Q: What does r2SCAN on r2SCAN+rVV10 geometries give for a surface Ir atom (bonded to 9 Ir, and to C of the adsorbate; 0.2 Å above the adsorbate-free surface's top heavy atom) beside reacted HCHO (split into CHO (on Ir) and H (on Ir)) on bare Ir(111) (coverage 0.98 per nm²) (remark: other products may be lower)?
A: The net Bader charge of the iridium atom in the ground state is 0.04 e and the Q$_{Bader}$ of Ir (final state, incl. core-hole charge) is -0.12 e.